low-density amorphous InGaZnO4 (5.53 g/cm³), O atom (neighbours Ga at 1.98 Å (which has 5 O), Zn at 2.03 Å (4 O), Zn at 2.07 Å (4 O), In at 2.17 Å (6 O); 2.48 Å from the defect) at interstitial H (charge 0; as H on metal; nearest metals Zn at 1.7 Å, Zn at 1.7 Å, Ga at 3.0 Å, Zn at 3.3 Å and In at 3.4 Å) by HSE06 on r2SCAN geometries (remark: a learned potential made the glass; the structure isn't a minimum in HSE06; this form is never the stable one in HSE06) => net s spin on the atom (in its PAW sphere) 0.005 electrons, net p spin on the atom (in its PAW sphere) 0.097 electrons